Relaxed structures from a DFT study of interstitial O at the C core of the basal 90° Shockley partial in SiC (P63mc)

They can include metastable forms and reference structures, such as a clean host or a free molecule. Learned potentials proposed many of the starting structures, and made any amorphous part.

The defect in the dipole's cell (C448OSi448, charge +1, net moment 1 μB), relaxed in r2SCAN:
897
Lattice="19.5304 -20.1947 -1.4829 17.7455 20.1947 1.5496 0 0 12.3107" pbc="T T T"
C 19.09 -17.971 -0.013
Si 20.882 -17.344 -0.006
C 20.975 -15.452 0.01
C 15.683 -15.425 -0.004
Si 17.456 -14.802 0.005
Si 22.765 -14.823 0.017
C 17.496 -12.909 0.022
C 22.81 -12.921 0.034
Si 15.733 -12.277 0.02
Si 21.036 -12.286 0.031
Si 26.385 -12.317 0.05
C 10.427 -10.409 0.027
C 15.735 -10.398 0.033
C 21.051 -10.392 0.044
Si 13.963 -9.781 0.033
Si 19.271 -9.761 0.042
C 8.648 -7.939 0.019
C 13.945 -7.903 0.047
Si 10.422 -7.348 0.041
C 31.808 -5.32 0.034
Si 6.926 -4.856 0.005
Si 28.177 -4.577 0.039
C 6.992 -2.973 -0.001
C 33.728 -2.813 0.008
C 28.167 -2.603 0.005
Si 10.377 -2.421 0.05
Si 5.299 -2.262 -0.042
Si 31.96 -2.151 -0.013
Si 7.303 0.233 0.038
C 26.397 -10.401 0.055
Si 24.617 -9.749 0.053
C 19.252 -7.865 0.056
C 24.615 -7.833 0.065
C 29.97 -7.83 0.054
Si 15.701 -7.263 0.053
Si 21.024 -7.232 0.063
Si 26.398 -7.179 0.067
C 10.416 -5.49 0.057
C 15.653 -5.38 0.07
C 20.972 -5.34 0.08
C 26.383 -5.258 0.081
Si 12.16 -4.832 0.059
Si 17.402 -4.731 0.077
Si 22.741 -4.693 0.091
C 12.122 -2.956 0.079
C 17.291 -2.838 0.095
C 22.625 -2.8 0.119
Si 15.502 -2.225 0.096
Si 20.8 -2.187 0.108
Si 26.225 -2.075 0.131
C 15.279 -0.339 0.119
C 20.582 -0.303 0.126
Si 13.461 0.271 0.134
Si 18.778 0.322 0.109
Si 24.048 0.371 0.189
C 25.841 -0.219 0.298
C 29.615 -0.195 1.308
Si 31.404 0.386 1.434
Si 18.233 -17.333 1.528
C 18.321 -15.442 1.543
Si 14.827 -14.776 1.537
C 4.411 -2.876 1.501
C 30.994 -2.761 1.539
Si 7.817 -2.429 1.54
Si 2.68 -2.218 1.492
Si 34.658 -2.187 1.542
Si 29.204 -2.051 1.506
O 7.715 -0.591 1.534
C 2.867 -0.32 1.463
C 34.867 -0.293 1.505
Si 4.648 0.304 1.459
Si 36.664 0.333 1.524
C 4.895 2.187 1.481
C 31.579 2.275 1.507
Si 6.724 2.797 1.498
Si 33.352 2.882 1.525
Si 28.162 3.023 1.529
C 6.802 4.684 1.518
C 28.175 4.872 1.545
Si 29.944 5.453 1.545
C 8.632 7.208 1.549
C 12.203 9.771 1.55
Si 10.426 10.434 1.544
C 15.796 12.308 1.537
C 21.097 12.288 1.549
Si 17.579 12.93 1.539
Si 12.238 12.972 1.532
C 17.638 14.824 1.523
C 22.902 14.77 1.54
Si 14.092 15.483 1.515
Si 19.426 15.451 1.524
C 19.544 17.35 1.501
Si 17.796 17.994 1.494
C 23.642 -15.466 1.557
Si 20.101 -14.811 1.551
C 14.853 -12.893 1.555
C 20.147 -12.914 1.567
C 25.481 -12.942 1.586
Si 13.088 -12.271 1.555
Si 18.379 -12.283 1.564
Si 23.705 -12.291 1.578
C 13.086 -10.403 1.568
C 18.387 -10.395 1.577
C 23.722 -10.389 1.589
Si 11.312 -9.802 1.567
Si 16.613 -9.767 1.576
Si 21.94 -9.754 1.587
Si 27.289 -9.75 1.597
C 11.302 -7.937 1.576
C 16.591 -7.878 1.59
C 21.928 -7.852 1.6
C 27.294 -7.822 1.603
Si 7.769 -7.342 1.555
Si 13.058 -7.3 1.586
Si 18.355 -7.245 1.596
Si 23.707 -7.21 1.606
Si 29.077 -7.173 1.592
C 7.78 -5.475 1.55
C 13.024 -5.426 1.604
C 18.301 -5.357 1.613
C 23.667 -5.312 1.624
C 29.09 -5.239 1.58
Si 9.538 -4.877 1.584
Si 14.759 -4.756 1.609
Si 20.059 -4.715 1.622
Si 30.92 -4.662 1.57
Si 25.446 -4.646 1.63
C 9.537 -2.988 1.604
C 14.655 -2.861 1.628
C 19.941 -2.822 1.643
Si 12.868 -2.27 1.63
Si 18.136 -2.202 1.636
C 17.928 -0.317 1.648
Si 16.116 0.307 1.649
C 10.473 2.064 1.591
C 15.94 2.199 1.62
C 21.25 2.231 1.635
C 26.427 2.393 1.638
Si 12.293 2.752 1.604
Si 17.704 2.837 1.62
Si 22.987 2.88 1.64
C 12.225 4.656 1.581
C 17.614 4.726 1.6
C 22.92 4.765 1.609
Si 8.619 5.276 1.551
Si 14.016 5.323 1.587
Si 19.379 5.366 1.602
Si 24.662 5.436 1.598
C 13.986 7.232 1.571
C 19.338 7.26 1.583
C 24.642 7.308 1.582
C 29.951 7.323 1.563
Si 12.199 7.857 1.562
Si 17.557 7.879 1.577
Si 22.868 7.899 1.583
Si 28.177 7.925 1.566
C 17.548 9.771 1.56
C 22.856 9.774 1.571
Si 15.773 10.405 1.553
Si 21.086 10.399 1.564
Si 26.397 10.388 1.573
Si 22.867 12.889 1.553
C 25.353 -2.746 1.667
Si 23.491 -2.156 1.663
C 12.501 -0.395 1.652
C 23.222 -0.278 1.714
Si 10.573 0.16 1.657
Si 21.424 0.34 1.669
Si 26.621 0.547 1.88
Si 28.827 0.55 2.811
Si 5.274 -2.264 3.047
C 5.455 -0.355 3.007
C 32.229 -0.264 2.988
Si 7.221 0.221 2.99
Si 2.023 0.323 3.012
Si 34.024 0.348 3.039
C 7.619 2.077 3.003
C 2.215 2.213 3.019
C 29.003 2.397 3.047
Si 4.019 2.837 3.025
C 16.886 17.362 3.038
C 19.088 -17.971 3.069
Si 20.88 -17.342 3.078
C 20.974 -15.45 3.09
C 15.683 -15.425 3.074
Si 17.456 -14.801 3.083
Si 22.763 -14.821 3.099
C 17.496 -12.908 3.099
C 22.809 -12.919 3.113
Si 15.733 -12.276 3.097
Si 21.036 -12.285 3.109
Si 26.385 -12.313 3.129
C 10.426 -10.409 3.103
C 15.735 -10.397 3.111
C 21.05 -10.391 3.122
C 26.397 -10.399 3.133
Si 13.963 -9.78 3.109
Si 19.271 -9.761 3.12
Si 24.617 -9.748 3.131
C 8.647 -7.94 3.096
C 13.944 -7.901 3.122
C 19.252 -7.865 3.133
C 24.615 -7.832 3.143
C 29.97 -7.829 3.131
Si 10.418 -7.342 3.108
Si 15.7 -7.261 3.129
Si 21.024 -7.231 3.14
Si 26.398 -7.179 3.145
C 10.405 -5.48 3.119
C 15.649 -5.377 3.145
C 31.808 -5.32 3.112
Si 6.918 -4.86 3.082
Si 12.141 -4.814 3.14
Si 28.178 -4.577 3.117
C 6.971 -2.979 3.062
C 33.729 -2.813 3.086
C 28.168 -2.603 3.083
Si 31.96 -2.151 3.066
C 13.23 2.159 3.149
C 34.196 2.238 3.063
Si 9.522 2.664 3.114
Si 15.014 2.811 3.15
Si 30.761 2.944 3.053
C 9.51 4.602 3.102
C 14.93 4.703 3.13
C 20.276 4.74 3.145
C 25.543 4.837 3.137
C 30.807 4.818 3.079
Si 5.913 5.345 3.054
Si 11.312 5.283 3.115
Si 16.707 5.35 3.133
Si 22.03 5.385 3.144
Si 27.298 5.47 3.094
C 11.304 7.208 3.102
C 16.668 7.249 3.117
C 21.995 7.272 3.125
C 27.292 7.332 3.103
Si 9.526 7.859 3.089
Si 14.881 7.869 3.108
Si 20.218 7.885 3.12
Si 25.518 7.918 3.117
C 9.533 9.782 3.082
C 14.879 9.768 3.093
C 20.205 9.77 3.105
C 25.51 9.782 3.113
Si 13.101 10.412 3.086
Si 18.435 10.403 3.097
Si 23.737 10.392 3.108
C 13.122 12.325 3.073
C 18.453 12.299 3.081
C 23.74 12.27 3.096
Si 14.915 12.942 3.073
Si 20.227 12.917 3.084
C 14.97 14.839 3.057
C 20.279 14.808 3.07
Si 22.055 15.418 3.074
Si 16.77 15.463 3.058
C 20.972 -5.34 3.157
C 26.383 -5.258 3.158
Si 17.398 -4.729 3.152
Si 22.741 -4.693 3.168
C 12.072 -2.926 3.166
C 17.281 -2.835 3.169
C 22.626 -2.799 3.196
Si 10.309 -2.381 3.198
Si 15.484 -2.221 3.167
Si 20.801 -2.187 3.184
Si 26.226 -2.075 3.209
C 15.23 -0.337 3.175
C 20.583 -0.303 3.201
Si 13.379 0.266 3.191
Si 18.78 0.324 3.182
C 18.608 2.216 3.162
C 23.866 2.262 3.185
Si 20.359 2.853 3.167
Si 25.568 2.974 3.175
Si 24.049 0.371 3.267
C 9.824 -0.553 3.409
C 25.842 -0.219 3.376
C 8.253 -0.566 4.208
C 29.615 -0.195 4.386
Si 31.403 0.386 4.512
Si 18.231 -17.332 4.607
C 23.646 -15.466 4.636
C 18.321 -15.441 4.621
Si 14.827 -14.776 4.615
Si 20.101 -14.809 4.63
C 14.853 -12.893 4.633
C 20.147 -12.912 4.645
Si 13.088 -12.27 4.632
Si 18.379 -12.283 4.642
C 13.085 -10.403 4.644
Si 11.311 -9.8 4.642
C 11.299 -7.934 4.647
Si 7.765 -7.345 4.632
C 7.777 -5.484 4.624
Si 30.92 -4.662 4.648
C 4.41 -2.88 4.588
C 30.994 -2.761 4.617
Si 7.878 -2.394 4.573
Si 2.683 -2.216 4.578
Si 34.658 -2.187 4.623
Si 29.204 -2.051 4.583
C 2.867 -0.318 4.555
C 34.865 -0.293 4.587
Si 4.656 0.306 4.551
Si 36.662 0.333 4.611
C 4.9 2.191 4.56
C 31.579 2.275 4.585
Si 6.739 2.783 4.562
Si 33.351 2.882 4.603
Si 28.162 3.023 4.607
C 6.805 4.68 4.586
C 28.175 4.872 4.623
Si 8.619 5.281 4.631
Si 29.944 5.453 4.622
C 8.631 7.212 4.627
C 13.988 7.235 4.649
C 29.951 7.323 4.64
Si 12.201 7.859 4.639
Si 28.177 7.925 4.643
C 12.203 9.772 4.626
C 17.548 9.77 4.638
C 22.855 9.773 4.648
Si 10.426 10.434 4.621
Si 15.773 10.405 4.63
Si 21.085 10.398 4.642
C 15.795 12.307 4.615
C 21.095 12.286 4.627
Si 17.578 12.929 4.617
Si 22.865 12.886 4.632
Si 12.238 12.972 4.61
C 17.636 14.823 4.602
C 22.896 14.765 4.619
Si 19.422 15.449 4.606
Si 14.093 15.483 4.593
C 19.536 17.348 4.587
Si 17.79 17.993 4.577
C 17.975 19.89 4.553
C 25.483 -12.944 4.662
Si 23.707 -12.292 4.656
C 18.387 -10.395 4.655
C 23.723 -10.39 4.667
Si 16.613 -9.766 4.652
Si 21.94 -9.754 4.664
Si 27.289 -9.749 4.675
C 16.591 -7.877 4.665
C 21.929 -7.852 4.677
C 27.294 -7.822 4.681
Si 13.057 -7.298 4.659
Si 18.355 -7.244 4.672
Si 23.707 -7.21 4.684
Si 29.077 -7.173 4.67
C 13.021 -5.423 4.674
C 18.301 -5.357 4.687
C 23.667 -5.312 4.701
C 29.09 -5.239 4.658
Si 9.543 -4.909 4.671
Si 14.758 -4.755 4.684
Si 20.059 -4.714 4.698
Si 25.446 -4.646 4.707
C 9.556 -3.074 4.713
C 14.655 -2.861 4.703
C 19.941 -2.821 4.717
C 25.353 -2.746 4.744
Si 12.871 -2.264 4.713
Si 18.135 -2.202 4.707
Si 23.491 -2.156 4.74
C 17.923 -0.316 4.712
Si 16.108 0.307 4.705
Si 21.425 0.34 4.745
C 10.495 2.083 4.682
C 15.938 2.199 4.69
C 21.251 2.231 4.711
C 26.427 2.393 4.716
Si 12.3 2.764 4.683
Si 17.703 2.837 4.694
Si 22.987 2.88 4.717
C 12.232 4.665 4.66
C 17.614 4.726 4.676
C 22.92 4.765 4.686
Si 14.019 5.328 4.664
Si 19.379 5.366 4.678
Si 24.662 5.436 4.675
C 19.338 7.259 4.661
C 24.642 7.308 4.659
Si 17.557 7.879 4.654
Si 22.868 7.899 4.661
Si 26.397 10.387 4.651
C 12.556 -0.383 4.766
C 23.223 -0.278 4.79
Si 10.678 0.187 4.861
Si 26.621 0.547 4.959
Si 7.469 0.223 5.855
Si 28.827 0.55 5.889
C 5.599 -0.353 6.016
C 19.09 -17.969 6.146
C 7.009 -2.969 6.125
Si 5.325 -2.25 6.106
Si 31.959 -2.151 6.144
C 32.227 -0.264 6.067
Si 2.039 0.325 6.097
Si 34.022 0.349 6.119
C 7.671 2.114 6.067
C 2.222 2.215 6.099
C 34.195 2.239 6.142
C 29.003 2.397 6.125
Si 4.03 2.838 6.102
Si 30.761 2.945 6.13
Si 5.919 5.34 6.13
C 14.97 14.839 6.136
C 20.279 14.807 6.149
Si 16.77 15.463 6.138
C 16.885 17.362 6.121
Si 20.884 -17.34 6.154
C 15.683 -15.424 6.152
C 20.975 -15.449 6.168
Si 17.455 -14.8 6.161
Si 22.766 -14.822 6.176
C 17.495 -12.908 6.177
C 22.811 -12.92 6.192
Si 15.733 -12.276 6.175
Si 21.037 -12.285 6.187
Si 26.386 -12.316 6.208
C 10.427 -10.409 6.179
C 15.735 -10.397 6.188
C 21.051 -10.391 6.2
C 26.397 -10.4 6.212
Si 13.963 -9.781 6.185
Si 19.271 -9.761 6.197
Si 24.617 -9.749 6.209
C 8.646 -7.94 6.176
C 13.944 -7.903 6.195
C 19.252 -7.865 6.21
C 24.615 -7.833 6.221
C 29.97 -7.829 6.209
Si 10.422 -7.354 6.19
Si 15.701 -7.262 6.204
Si 21.024 -7.232 6.218
Si 26.398 -7.179 6.223
C 10.416 -5.503 6.204
C 15.653 -5.379 6.218
C 20.972 -5.34 6.234
C 26.383 -5.258 6.236
C 31.808 -5.32 6.19
Si 6.932 -4.845 6.154
Si 12.149 -4.823 6.219
Si 17.401 -4.73 6.227
Si 22.741 -4.693 6.245
Si 28.177 -4.577 6.195
C 12.097 -2.939 6.247
C 17.291 -2.838 6.243
C 33.728 -2.813 6.165
C 28.167 -2.603 6.16
Si 15.5 -2.222 6.238
C 15.277 -0.336 6.249
C 13.251 2.167 6.225
C 18.608 2.215 6.237
Si 9.547 2.694 6.191
Si 15.026 2.818 6.225
Si 20.359 2.853 6.244
C 9.524 4.623 6.182
C 14.937 4.709 6.207
C 20.276 4.74 6.222
C 25.543 4.837 6.215
C 30.807 4.818 6.157
Si 11.32 5.295 6.192
Si 16.711 5.354 6.21
Si 22.03 5.385 6.221
Si 27.298 5.47 6.172
C 11.308 7.216 6.18
C 16.67 7.252 6.195
C 21.995 7.272 6.202
C 27.292 7.332 6.18
Si 9.528 7.863 6.167
Si 14.884 7.871 6.186
Si 20.218 7.885 6.198
Si 25.518 7.918 6.195
C 9.534 9.784 6.16
C 14.879 9.77 6.171
C 20.205 9.77 6.183
C 25.51 9.782 6.191
Si 13.102 10.413 6.164
Si 18.435 10.403 6.175
Si 23.736 10.39 6.186
C 13.123 12.325 6.151
C 18.453 12.299 6.159
C 23.738 12.266 6.174
Si 14.915 12.942 6.151
Si 20.227 12.917 6.163
Si 22.055 15.417 6.156
C 22.626 -2.8 6.272
Si 10.338 -2.404 6.271
Si 20.801 -2.187 6.259
Si 26.225 -2.075 6.287
C 20.583 -0.303 6.275
Si 13.458 0.274 6.266
Si 18.78 0.323 6.252
Si 24.048 0.371 6.345
C 23.865 2.262 6.263
Si 25.567 2.974 6.252
C 9.924 -0.566 6.51
C 25.841 -0.219 6.454
C 8.35 -0.545 7.222
C 29.614 -0.195 7.464
Si 7.919 -2.365 7.636
C 2.935 -0.315 7.62
Si 4.767 0.301 7.591
Si 31.401 0.386 7.59
C 4.931 2.189 7.627
Si 6.766 2.785 7.62
C 17.984 19.891 7.638
Si 18.231 -17.331 7.683
C 23.651 -15.473 7.711
C 18.32 -15.44 7.698
Si 14.827 -14.776 7.693
Si 20.101 -14.809 7.707
C 25.486 -12.953 7.742
C 14.854 -12.894 7.711
C 20.147 -12.912 7.722
Si 13.089 -12.272 7.709
Si 18.379 -12.283 7.719
Si 23.709 -12.296 7.734
C 13.087 -10.405 7.722
C 18.387 -10.395 7.732
C 23.724 -10.392 7.744
Si 11.314 -9.806 7.72
Si 16.613 -9.767 7.73
Si 21.941 -9.755 7.742
C 11.305 -7.945 7.726
C 16.591 -7.878 7.742
Si 7.766 -7.337 7.712
Si 13.061 -7.306 7.735
Si 18.355 -7.245 7.75
Si 29.077 -7.173 7.747
C 7.781 -5.472 7.706
C 13.034 -5.435 7.748
C 29.09 -5.239 7.736
Si 9.553 -4.915 7.746
Si 30.919 -4.662 7.726
C 4.447 -2.865 7.66
C 30.993 -2.76 7.695
Si 2.712 -2.212 7.651
Si 34.658 -2.186 7.7
Si 29.203 -2.051 7.661
C 34.866 -0.292 7.665
Si 36.663 0.334 7.687
C 31.578 2.275 7.663
Si 33.35 2.883 7.681
Si 28.161 3.023 7.685
C 6.816 4.682 7.662
C 12.242 4.673 7.737
C 28.175 4.872 7.7
Si 8.627 5.288 7.708
Si 14.026 5.333 7.741
Si 29.944 5.453 7.7
C 8.634 7.216 7.706
C 13.992 7.239 7.727
C 19.339 7.261 7.739
C 24.642 7.307 7.737
C 29.951 7.323 7.718
Si 12.204 7.863 7.717
Si 17.558 7.88 7.732
Si 22.868 7.899 7.739
Si 28.177 7.926 7.72
C 12.204 9.775 7.705
C 17.548 9.772 7.716
C 22.855 9.773 7.727
Si 10.427 10.435 7.699
Si 15.773 10.406 7.708
Si 21.087 10.399 7.72
Si 26.396 10.387 7.729
C 15.796 12.308 7.693
C 21.098 12.288 7.704
Si 17.579 12.93 7.695
Si 22.869 12.891 7.709
Si 12.238 12.972 7.688
C 17.638 14.824 7.681
C 22.907 14.77 7.697
Si 14.092 15.483 7.671
Si 19.426 15.451 7.686
C 19.543 17.349 7.671
Si 17.796 17.994 7.659
Si 27.289 -9.749 7.753
C 21.929 -7.852 7.755
C 27.294 -7.822 7.759
Si 23.707 -7.211 7.762
C 18.302 -5.358 7.765
C 23.667 -5.312 7.779
Si 14.769 -4.76 7.76
Si 20.061 -4.715 7.775
Si 25.446 -4.646 7.785
C 9.58 -3.084 7.787
C 14.683 -2.868 7.777
C 19.945 -2.823 7.794
C 25.352 -2.746 7.822
Si 12.91 -2.272 7.782
Si 18.142 -2.204 7.784
Si 23.49 -2.156 7.817
C 12.66 -0.385 7.822
C 17.941 -0.318 7.79
Si 16.139 0.307 7.781
Si 21.421 0.339 7.822
C 10.529 2.082 7.752
C 15.946 2.201 7.768
C 21.249 2.231 7.789
C 26.426 2.393 7.794
Si 12.321 2.775 7.758
Si 17.708 2.839 7.772
Si 22.986 2.879 7.795
C 17.617 4.727 7.754
C 22.92 4.765 7.764
Si 19.381 5.367 7.756
Si 24.662 5.436 7.753
C 23.22 -0.278 7.868
Si 10.831 0.182 7.896
Si 26.62 0.547 8.037
Si 7.564 0.248 8.86
Si 28.826 0.55 8.967
C 5.677 -0.347 9.11
C 32.227 -0.263 9.144
C 7.689 2.125 9.149
C 19.091 -17.97 9.219
Si 20.885 -17.342 9.225
C 20.976 -15.451 9.243
C 15.683 -15.424 9.229
Si 17.455 -14.801 9.239
Si 22.767 -14.825 9.25
Si 6.951 -4.816 9.241
C 7.057 -2.907 9.239
C 33.727 -2.813 9.242
C 28.167 -2.603 9.238
Si 5.355 -2.238 9.188
Si 31.959 -2.151 9.221
Si 2.062 0.324 9.155
Si 34.021 0.349 9.194
C 2.231 2.214 9.17
C 34.195 2.24 9.219
C 29.003 2.397 9.203
Si 4.043 2.83 9.169
Si 30.76 2.945 9.208
C 30.807 4.818 9.235
Si 5.927 5.325 9.209
Si 27.298 5.471 9.25
Si 9.529 7.863 9.246
C 9.534 9.784 9.239
C 14.88 9.772 9.249
Si 13.102 10.414 9.243
C 13.123 12.326 9.23
C 18.456 12.302 9.237
Si 14.915 12.942 9.229
Si 20.233 12.921 9.24
C 14.97 14.839 9.214
C 20.29 14.812 9.226
Si 22.071 15.43 9.23
Si 16.77 15.464 9.216
C 16.885 17.362 9.198
C 17.496 -12.908 9.255
C 22.81 -12.923 9.268
Si 15.733 -12.277 9.252
Si 21.037 -12.286 9.264
Si 26.387 -12.317 9.284
C 10.427 -10.409 9.259
C 15.736 -10.398 9.266
C 21.051 -10.392 9.277
C 26.397 -10.401 9.289
Si 13.964 -9.782 9.264
Si 19.271 -9.761 9.275
Si 24.618 -9.749 9.287
C 8.648 -7.941 9.252
C 13.945 -7.905 9.275
C 19.252 -7.865 9.288
C 24.615 -7.833 9.298
C 29.97 -7.829 9.287
Si 10.427 -7.361 9.266
Si 15.702 -7.265 9.283
Si 21.024 -7.232 9.296
Si 26.398 -7.179 9.301
C 10.428 -5.514 9.277
C 15.656 -5.382 9.298
C 20.972 -5.341 9.312
C 26.383 -5.258 9.314
C 31.808 -5.32 9.268
Si 12.167 -4.84 9.292
Si 17.405 -4.732 9.306
Si 22.741 -4.694 9.323
Si 28.177 -4.577 9.272
C 12.145 -2.966 9.315
C 17.3 -2.84 9.322
Si 10.399 -2.439 9.318
Si 15.516 -2.226 9.317
Si 20.8 -2.188 9.339
C 15.316 -0.339 9.325
Si 13.521 0.277 9.332
Si 18.779 0.322 9.337
C 13.264 2.169 9.305
C 18.607 2.215 9.318
C 23.865 2.262 9.341
Si 9.571 2.692 9.259
Si 15.035 2.822 9.305
Si 20.359 2.853 9.323
Si 25.567 2.974 9.33
C 9.534 4.623 9.256
C 14.941 4.712 9.286
C 20.276 4.74 9.3
C 25.543 4.837 9.293
Si 11.325 5.299 9.268
Si 16.714 5.355 9.289
Si 22.03 5.385 9.299
C 11.31 7.218 9.257
C 16.672 7.253 9.273
C 21.995 7.272 9.28
C 27.293 7.332 9.258
Si 14.885 7.873 9.264
Si 20.219 7.886 9.276
Si 25.518 7.918 9.272
C 20.207 9.772 9.261
C 25.51 9.781 9.268
Si 18.436 10.405 9.253
Si 23.737 10.393 9.264
C 23.74 12.27 9.252
C 22.625 -2.8 9.351
Si 26.224 -2.075 9.364
C 20.582 -0.304 9.357
Si 24.046 0.371 9.422
C 10.167 -0.582 9.457
C 25.84 -0.219 9.532
C 8.777 -0.453 10.002
C 29.614 -0.195 10.542
C 4.437 -2.864 10.725
Si 2.704 -2.212 10.719
Si 29.203 -2.051 10.739
C 2.928 -0.317 10.685
C 34.868 -0.292 10.737
Si 4.753 0.301 10.656
Si 31.402 0.386 10.668
C 4.926 2.181 10.705
C 31.578 2.275 10.74
Si 6.764 2.74 10.71
Si 14.092 15.483 10.748
C 19.55 17.351 10.738
Si 17.801 17.995 10.73
C 17.998 19.892 10.705
Si 18.232 -17.332 10.759
C 23.648 -15.472 10.787
C 18.321 -15.442 10.775
Si 14.827 -14.776 10.771
Si 20.101 -14.811 10.783
C 25.484 -12.951 10.816
C 14.853 -12.893 10.788
C 20.147 -12.914 10.8
Si 13.088 -12.271 10.788
Si 18.379 -12.283 10.797
Si 23.708 -12.295 10.81
C 13.086 -10.404 10.801
C 18.388 -10.395 10.81
C 23.724 -10.392 10.822
Si 11.312 -9.803 10.801
Si 16.613 -9.767 10.808
Si 21.941 -9.755 10.82
Si 27.289 -9.75 10.83
C 11.303 -7.939 10.811
C 16.591 -7.878 10.822
C 21.928 -7.852 10.833
C 27.294 -7.822 10.836
Si 7.766 -7.341 10.786
Si 13.062 -7.307 10.818
Si 18.355 -7.245 10.829
Si 23.707 -7.211 10.839
Si 29.077 -7.173 10.825
C 7.784 -5.477 10.785
C 13.036 -5.438 10.833
C 18.301 -5.358 10.845
C 29.09 -5.239 10.813
Si 9.56 -4.929 10.812
Si 14.773 -4.763 10.84
Si 30.919 -4.662 10.803
C 9.61 -3.109 10.835
C 30.993 -2.761 10.772
Si 7.96 -2.382 10.823
Si 34.659 -2.187 10.775
Si 36.667 0.334 10.756
C 10.541 2.077 10.824
Si 12.327 2.783 10.835
Si 33.35 2.883 10.758
Si 28.161 3.023 10.762
C 6.821 4.652 10.75
C 12.244 4.676 10.814
C 17.616 4.726 10.833
C 22.92 4.765 10.842
C 28.175 4.872 10.778
Si 8.626 5.278 10.783
Si 14.027 5.335 10.82
Si 19.38 5.367 10.835
Si 24.662 5.436 10.831
Si 29.944 5.453 10.778
C 8.633 7.21 10.783
C 13.992 7.239 10.804
C 19.339 7.26 10.817
C 24.642 7.307 10.815
C 29.951 7.323 10.796
Si 12.203 7.861 10.796
Si 17.558 7.88 10.81
Si 22.868 7.899 10.816
Si 28.178 7.926 10.799
C 12.204 9.774 10.783
C 17.549 9.772 10.794
C 22.856 9.774 10.804
Si 10.427 10.435 10.777
Si 15.774 10.406 10.787
Si 21.089 10.402 10.797
Si 26.396 10.387 10.806
C 15.797 12.309 10.771
C 21.103 12.293 10.782
Si 17.581 12.931 10.772
Si 22.875 12.9 10.786
Si 12.238 12.972 10.766
C 17.641 14.825 10.757
C 22.921 14.786 10.774
Si 19.429 15.453 10.759
C 23.667 -5.312 10.857
Si 20.06 -4.715 10.855
Si 25.446 -4.646 10.863
C 14.693 -2.873 10.858
C 19.944 -2.822 10.875
C 25.352 -2.746 10.9
Si 12.927 -2.282 10.857
Si 18.14 -2.204 10.868
Si 23.49 -2.156 10.896
C 12.74 -0.39 10.884
C 17.935 -0.319 10.879
C 23.22 -0.278 10.947
Si 10.973 0.197 10.898
Si 16.129 0.306 10.877
Si 21.422 0.339 10.902
C 15.943 2.199 10.853
C 21.249 2.231 10.868
C 26.426 2.393 10.871
Si 17.706 2.837 10.853
Si 22.986 2.879 10.873
Si 26.62 0.547 11.114
C 8.629 -0.595 11.452
Si 28.826 0.55 12.045
C 5.534 -0.357 12.225
C 32.229 -0.264 12.22
Si 2.045 0.323 12.224
C 2.224 2.212 12.244
Si 4.031 2.831 12.245
C 9.999 -0.588 12.275
Si 34.024 0.349 12.27
C 7.642 2.084 12.308
C 34.196 2.239 12.295
C 29.003 2.397 12.28
Si 9.547 2.668 12.339
Si 30.761 2.945 12.286
C 9.518 4.604 12.33
C 30.807 4.818 12.312
Si 5.921 5.331 12.282
Si 11.317 5.287 12.346
Si 27.298 5.47 12.327
C 11.306 7.21 12.334
C 27.293 7.332 12.336
Si 9.527 7.859 12.322
Si 14.883 7.871 12.343
C 9.534 9.782 12.316
C 14.879 9.77 12.328
C 20.207 9.772 12.338
C 25.51 9.782 12.346
Si 13.102 10.413 12.321
Si 18.436 10.404 12.331
Si 23.737 10.392 12.341
C 13.123 12.325 12.307
C 18.456 12.301 12.314
C 23.74 12.27 12.329
Si 14.915 12.942 12.306
Si 20.232 12.921 12.317
C 14.97 14.839 12.29
C 20.288 14.812 12.302
Si 22.067 15.428 12.303
Si 16.771 15.464 12.291
C 16.887 17.362 12.27
C 13.247 2.162 12.39
C 18.607 2.215 12.397
C 23.865 2.262 12.419
Si 15.025 2.816 12.387
Si 20.359 2.853 12.401
Si 25.567 2.974 12.408
C 14.935 4.707 12.365
C 20.276 4.74 12.378
C 25.543 4.837 12.371
Si 16.711 5.353 12.367
Si 22.03 5.385 12.377
C 16.669 7.251 12.35
C 21.995 7.273 12.358
Si 20.219 7.886 12.353
Si 25.518 7.918 12.35
C 17.989 19.89 13.777
